{"formula": "Ba4O10Sn3", "sg": "No. 64", "xc": "r²SCAN", "ΔE_f [eV atom⁻¹]": -2.45}
{"formula": "ordered Sc0.125Ga0.875N", "sg": "No. 8", "case": "interstitial calcium", "xc": "the study of a defect (r2SCAN, against HSE06's band edges)", "mid-gap defect formation energy in the most favourable chemical-potential limit [eV]": 4.52, "formation energy of the interstitial with the Fermi level at midgap, referenced to the pure element [eV]": 3.25}
{"formula": "B2Cr2Si", "sg": "No. 65", "xc": "r²SCAN", "ΔE_f [eV atom⁻¹]": -0.33}
{"formula": "ordered Cd0.2Zn0.8S", "sg": "No. 156", "xc": "TASK", "calculated E_g,dir^TASK − E_g,fund^TASK [eV]": 0.00}
{"formula": "NaP2S6Sc", "sg": "No. 43", "xc": "HSE06", "atomic volume [Å³ per atom]": 26.0}
{"formula": "Ni3Si2Zr", "sg": "No. 12", "xc": "r²SCAN", "G [GPa]": 89, "E-modulus [GPa]": 231}
{"formula": "GaInMgTe4", "sg": "No. 82", "xc": "r2SCAN+rVV10", "density [g/cm3]": 5.12, "formation energy with respect to competing phases [meV per atom]": -1, "cohesive energy (E_coh) [eV atom⁻¹]": 3.09}
{"formula": "Ti2Ga3", "sg": "P4/m", "xc": "r²SCAN", "elongation of the Wulff polyhedron": 1.19, "equilibrium crystal shape (ECS) flatness": 1, "Wulff-averaged surface energy [J/m^2]": 1.56, "formation energy ΔE_f for a 5 nm crystallite [eV atom⁻¹]": -0.312, "sphericity of the Wulff shape": 0.92}